First-principles data

formula & symmetry & system & functional & result \\
\hline
Ga$_3$B$_2$As$_5$ & R3m & - & PBEsol & wavenumber of the lowest-lying optical phonon at the Brillouin zone centre (negative if imaginary) 47.53 1/cm \\
ZrMoW$_4$ & F-43m & - & PBEsol & wavenumber of the lowest-lying optical phonon at the Brillouin zone centre (negative if imaginary) 105.6 1/cm \\
Ta$_2$PtAl$_3$ & R-3m & - & PET-MAD-S 1.6 (machine-learned potential) & wavenumber of the lowest-lying optical phonon at the Brillouin zone centre (negative if imaginary) 80.17 1/cm \\
B2 NiMn & Pm-3m & -1.6% uniaxial strain along [110] & HSEsol & wavenumber of the lowest-lying optical phonon at the Brillouin zone centre (negative if imaginary) 260.1 1/cm \\
FeRhCoSi & F-43m & - & HSE06 & wavenumber of the lowest-lying optical phonon at the Brillouin zone centre (negative if imaginary) 222.5 1/cm \\
CsBa2O6At & R-3 & on the lattice of RbBa2O6At & HSE06 & wavenumber of the lowest-lying optical phonon at the Brillouin zone centre (negative if imaginary) 73.81 1/cm \\
Al$_5$P$_4$As & I-4m2 & - & PBEsol & wavenumber of the lowest-lying optical phonon at the Brillouin zone centre (negative if imaginary) 83.94 1/cm; average ε$_∞$ 8.533; κ$_l$,avg (300 K) 40.82 W/m-K; lattice contribution to the thermal conductivity normal to the c axis at 300 K 48.23 W/m-K; isotopically pure lattice thermal conductivity κ$_{pure}$ at 300 K, averaged over x, y and z 40.82 W/m-K; n$_{avg}$ (long-wavelength limit, mean over directions) 2.921 \\
half-Heusler TiPdSn & - & - & PBEsol & wavenumber of the lowest-lying optical phonon at the Brillouin zone centre (negative if imaginary) 194.6 1/cm \\
Ga$_2$SSe$_2$ & Cc & - & PBEsol & wavenumber of the lowest-lying optical phonon at the Brillouin zone centre (negative if imaginary) 55.24 1/cm; average ε$_∞$ 7.340; n$_{avg}$ (long-wavelength limit, mean over directions) 2.709 \\
TiP2O6F2 & P-3m1 & -0.75% biaxial strain in the (0001) plane & r²SCAN+D3(BJ) & wavenumber of the lowest-lying optical phonon at the Brillouin zone centre (negative if imaginary) -83.26 1/cm \\
HfSeTe & P3m1 & - & r²SCAN+rVV10 & wavenumber of the lowest-lying optical phonon at the Brillouin zone centre (negative if imaginary) 91.35 1/cm \\
Pb$_3$Sn$_3$Se$_2$Te$_4$ & C2/m & - & PET-MAD-S 1.6 (machine-learned potential) & wavenumber of the lowest-lying optical phonon at the Brillouin zone centre (negative if imaginary) 15.32 1/cm \\